Ru [P63/mmc], V on Ru's site at the top of the slip by 1/3[1-100] on (0001)
functional: r2SCAN
remark: not checked against measurements; the reference site may not be converged
segregation energy at the site closest to the fault plane (negative = bound): -0.130 eV
change in fault energy per 1% of sites, estimated for a dilute random solid solution: -8.4 mJ/m²